Calculated properties

Calculations on the reaction O-Ni(iPr-amd)* + H2S → O-Ni(SH)* + HiPr-amd (co-reactant's ligand exchange; following O-H* + Ni(iPr-amd)2 → O-Ni(iPr-amd)* + HiPr-amd; the grafted Ni is bonded to one O and one OH of the surface; iPr-amd = N,N'-diisopropylacetamidinato) on α-cristobalite SiO2(101) with 4.9 single silanols per nm² (1.63 nm² cell) with HSE06-D3(BJ)//r2SCAN+rVV10 (remark: r2SCAN+rVV10 missed its lab check on barriers; a lower path may exist; a spin crossing wasn't calculated; the reference surface isn't in its lowest form; the reference surface relaxed to a lower form) yield an activation barrier (from the adsorbed state) of 0.79 eV, a transition-state energy (relative to the separated reactants) of 0.25 eV, a reverse barrier (from the adsorbed products) of 1.06 eV and an overall barrier (largest rise from any state to a later one, desorption included) of 0.96 eV.